Q: What does r2SCANh give for KAgC2O5 (P21)?
A: The computed minimum vertical gap between the valence and conduction bands is 4.64 eV, the density is 3.54 g/cm³ and the energy relative to the most stable decomposition products is 40 meV per atom.

Task: estimate the hybrid DFT (HSE06) result for TlYZrS6 (Imm2).
Answer: computed minimum vertical gap between the valence and conduction bands 1.81 eV

Task: estimate the hybrid DFT (HSE06) result for RbAuCl2 (I4/mcm, No. 140).
Answer: computed minimum vertical gap between the valence and conduction bands 4.63 eV

Task: estimate the hybrid DFT (HSE06) result for Zn2NF (I4_1/amd, No. 141).
Answer: computed minimum vertical gap between the valence and conduction bands 1.87 eV

Task: estimate the hybrid DFT (HSE06) result for LuHfO3F (P2_1, No. 4).
Answer: computed minimum vertical gap between the valence and conduction bands 5.92 eV, density 9.47 g/cm³ and energy relative to the most stable decomposition products 51 meV per atom

Q: What does r2SCAN+rVV10 give for LiCuS (P63/mmc)?
A: The computed minimum vertical gap between the valence and conduction bands is 1.36 eV.

Q: What does hybrid DFT (HSE06) give for Pb2YCl7 (Cmc21)?
A: The computed minimum vertical gap between the valence and conduction bands is 4.81 eV.

In the lab, KAlH4 (Pnma) shows a density of 1.24 g/cm³.
Q: What does hybrid DFT (HSE06) give for KAlH4 (P4_2/nmc, No. 137)?
A: The computed minimum vertical gap between the valence and conduction bands is 5.80 eV and the density is 1.16 g/cm³.

Q: What does HSE06+D3 give for (ICl3O)(Cl2) (Cm)?
A: The computed minimum vertical gap between the valence and conduction bands is 3.26 eV and the density is 2.62 g/cm³.

Task: estimate the DFT-PBE result for HB3O5 (Cmc21).
Answer: computed minimum vertical gap between the valence and conduction bands 7.39 eV

Q: What does hybrid DFT (HSE06) give for Ba2LuNbO6 (I4/m, No. 87)?
A: The computed minimum vertical gap between the valence and conduction bands is 4.64 eV and the density is 7.22 g/cm³.

Task: estimate the hybrid DFT (HSE06) result for NaP2N3F2 (R3, No. 146).
Answer: computed minimum vertical gap between the valence and conduction bands 6.00 eV and density 2.22 g/cm³